| Formula | Space group | System | Method | Remark | Result |
|---|---|---|---|---|---|
| CSi5 | P-4m2 | - | PBEsol | - | density of states within about 0.4 eV of the Fermi level 0.071 states/eV per atom |
| GeNi3S2Se2 | C2 | - | PBEsol | - | density of states within about 0.4 eV of the Fermi level 0.743 states/eV per atom |
| Zr4N3 | I4/mmm | neutral N interstitial, 35-atom cell | OFR2 | - | density of states within about 0.4 eV of the Fermi level 0.417 states/eV per atom |
| RhNi2Zn3 | P4/mmm | Au substituting for Ni, 1 in 8 | AM05 | - | density of states within about 0.4 eV of the Fermi level 0.398 states/eV per atom |
| BaGa4Zn3 | P4/mmm | point defect Pb_Ga, 1 out of 16 | HSE12s | - | density of states within about 0.4 eV of the Fermi level 0.311 states/eV per atom |
| GeRu2Sn | P4/mmm | neutral point defect V_Ge, 32-atom host supercell | r²SCAN | - | density of states within about 0.4 eV of the Fermi level 0.338 states/eV per atom |
| Hf4C2SiGe | P-6m2 | neutral Hf vacancy (site 2 of 2), 32-atom cell | WC | - | density of states within about 0.4 eV of the Fermi level 0.296 states/eV per atom |
| SrMg2Sn4 | P-1 | - | AM05 | - | density of states within about 0.4 eV of the Fermi level 0.405 states/eV per atom |
| Ga6PSb5 | Pm | point defect Ge_Ga (site 2 of 6), 1 out of 12 | r²SCAN | - | density of states within about 0.4 eV of the Fermi level 0.075 states/eV per atom |
| MoNb3V8 | P3m1 | point defect Ta_Nb (next to 4 Nb and 12 V), 1 out of 9 | TM | - | density of states within about 0.4 eV of the Fermi level 0.881 states/eV per atom |
| La3Se4 | I-43d | I substituting for Se, 1 in 16 | OFR2 | - | density of states within about 0.4 eV of the Fermi level 0.749 states/eV per atom |
| Cr2NbPd9 | P4/mmm | - | PBEsol | - | density of states within about 0.4 eV of the Fermi level 0.824 states/eV per atom; spin polarisation near the Fermi level 57.49 %; largest spin moment on one atom 2.989 μB |
| GeNiPd | P4/nmm | - | r²SCAN | - | density of states within about 0.4 eV of the Fermi level 0.211 states/eV per atom |
| Ag4ScY | P4/mmm | point defect Hf_Y, 1 out of 4 | PBEsol | - | density of states within about 0.4 eV of the Fermi level 0.408 states/eV per atom |
| Au8PdZn6 | R-3 | - | LDA | doubtful | density of states within about 0.4 eV of the Fermi level 0.281 states/eV per atom |
| rock-salt cadmium oxide | - | point defect Sr_Cd, 1 out of 16 | WC | doubtful: the average over energy may be far from the value at the Fermi level itself, and can even change the other way | density of states within about 0.4 eV of the Fermi level 0.314 states/eV per atom |
| TiV2 | Fd-3m | neutral Ti vacancy, 24-atom cell | optB88-vdW | - | density of states within about 0.4 eV of the Fermi level 1.510 states/eV per atom |
| Yb2Pd2In | P4/mbm | - | PBEsol | doubtful: the average over energy may be far from the value at the Fermi level itself, and can even change the other way | density of states within about 0.4 eV of the Fermi level 4.967 states/eV per atom |
| Si6Ti9V | P312 | - | BLYP | - | density of states within about 0.4 eV of the Fermi level 0.715 states/eV per atom |
| In6Ti5 | C2/m | point defect Nb_Ti (site 2 of 3), 1 out of 15 | r²SCAN | - | density of states within about 0.4 eV of the Fermi level 0.740 states/eV per atom |
| Ag4HfMg5 | P4/mmm | - | AM05 | - | density of states within about 0.4 eV of the Fermi level 0.452 states/eV per atom |
| La2Ni3MnGe4 | P-4m2 | In substituting for Ge (site 1 of 3), 1 in 16 | r2SCAN+rVV10 | - | density of states within about 0.4 eV of the Fermi level 0.534 states/eV per atom; spin polarisation near the Fermi level 1.75 %; net spin moment of the cell 14.89 μB; largest spin moment on one atom 3.798 μB |
| AlAs3In5N3 | Cm | - | PBEsol | - | density of states within about 0.4 eV of the Fermi level 0.068 states/eV per atom |
| VPd14Ga | P4/mmm | neutral Pd vacancy (site 1 of 5), 32-atom cell | r²SCAN | - | density of states within about 0.4 eV of the Fermi level 1.061 states/eV per atom |